Ta replacing Si at the (131) twin boundary in C54-phase TiSi2 (lowest-energy site, 1 solute per 0.73 nm², a < b < c setting) was studied in r2SCAN meta-GGA, where its shortest Ta-Si distance from the solute equals 2.49 Å, its shortest Ta-Ti distance from the solute equals 2.77 Å, its Bader charge of the Ta solute equals 0.62 e and its Voronoi volume of the Ta solute equals 15.3 Å³.